With DFT (PBEsol), we obtain for Zr2WSi2 (space group P4/mbm) a volume of 16.7 Å³ per atom. With DFT (PBEsol), we obtain for wurtz-stannite Ag₂HgGeS₄ a median energy of the optical transitions of 4.121 eV. Calculations on W₆Cu₇ (space group R-3m) (+3% [1-100] uniaxial strain) with EAM (force field) yield an energy relative to the unstrained cell of 10.05 meV/atom and a uniaxial stress, positive in tension of 7.778 GPa. With HISS+SOC, we obtain for Ru₂AgNiAl₄ (space group P4mm) a calculated band gap of 0.00 eV. With DFT (PBEsol), we obtain for RbAgF₆ (space group R-3) a shear modulus (Hill average) of 7.02 GPa, a Young's modulus (Hill average) of 18.26 GPa, an elastic constant C11 of 27.34 GPa, an elastic constant C12 of 9.78 GPa, an elastic constant C13 of 6.71 GPa and an elastic constant C33 of 36.85 GPa. Calculations on La₃Ru₂Ge₃ (space group C2/m) with DFT (r2SCAN) yield a bulk modulus of 63 GPa. With DFT (r2SCAN), we obtain for ScGa3Al3N7 (space group Cm) (-3% uniaxial strain along [010]) a volume of 11.2 Å³ per atom. With DFT (r2SCAN), we obtain for CdIn₄P₄Se (space group R3m) an energy of formation of -0.43 eV per atom. With PBE0, we obtain for Bi2Sb4SeTe8 (space group P3m1) (+4.5% shear strain between [1-100] and [11-20]) a calculated smallest direct gap of 0.909 eV. Calculations on Ta₃VS₆Se₂ (space group P3m1) with DFT (LDA) yield a density of states within about 0.4 eV of the Fermi level of 0.635 states/eV per atom, a spin polarisation near the Fermi level of -3.52 % and a largest spin moment on one atom of 0.703 μB. Calculations on Sc₃Sb₂Te (space group P-3m1) with DFT (r2SCAN) yield a volume of 25.5 Å³ per atom. With DFT (r2SCAN), we obtain for CrOF₂ (space group P4/mmm) (remark: not the ground state) an elastic constant C13 of 29.16 GPa, an elastic constant C44 of 52.29 GPa, a largest spin moment on one atom of 2.183 μB, a Poisson's ratio (Hill average) of 0.269, a longitudinal speed of sound in a polycrystal of 8.712 km/s and a transverse speed of sound in a polycrystal of 4.895 km/s. With DFT (LDA), we obtain for Fe₄Sn₅Si₃ (space group C2) a calculated band gap of 0.00 eV. Calculations on Ga₂Al₂N₃P (space group Cm) with PET-OMAD-S (machine-learned potential) yield an energy of formation of -0.68 eV per atom. Calculations on Pu₂Pd₂In (space group P4/mbm) with hybrid DFT (HSE06) (remark: not the ground state) yield a calculated band gap of 0.00 eV. Calculations on ScPd5Sb (space group P4/mmm) with hybrid DFT (HSE06) yield a calculated band gap of 0.00 eV. With hybrid DFT (HSE06), we obtain for ZrTi₂Pt₃Si₃ (space group P3m1) (under biaxial strain of +2% in the (0001) plane, other dimensions fixed) a calculated smallest direct gap of 2.182 eV, a hole mass (harmonic mean over directions) of 0.593 m_e, an energy relative to the unstrained cell of 16.92 meV/atom and a mean in-plane stress, positive in tension of 7.700 GPa. Calculations on Cr₄ZrSe₈ (space group P-3m1) (+2.25% (0001) biaxial strain) with DFT (PBEsol) yield a lattice constant a of 7.255 Å, a lattice constant c of 5.696 Å, a density of 5.954 g/cm³, a mean distance to the nearest neighbour of 2.530 Å, a shortest distance from Zr to its first shell of neighbours of 2.687 Å and a longest distance from Zr to its first shell of neighbours of 2.848 Å. Calculations on Ba₄SiGe₃ (space group Cm) (-0.8% [010] uniaxial strain) with MACE-MPA-0 (machine-learned potential) yield a volume of 33.0 Å³ per atom. Calculations on WTaMoRu₅ (space group Cm) with hybrid DFT (HSE06) yield a calculated band gap of 0.00 eV. Calculations on Mg₃Zn₃S₄Se₂ (space group P3m1) (-2% [1-100] uniaxial strain) with hybrid DFT (HSE06) yield a mean transverse strain of 0.648 %. With rSCAN, we obtain for KBa₂O₆I (space group R-3) (remark: doubtful: it includes the strain energy of another functional's geometry) an energy of formation of -1.81 eV per atom. With MACE-MPA-0 (machine-learned potential), we obtain for Mg2GdPd (space group I4/mmm) (remark: doubtful) a bulk modulus of 64 GPa. Calculations on In₃Ga₃AsN₅ (space group Pm) with DFT (r2SCAN) yield a mean electron mass of 0.08 electron masses.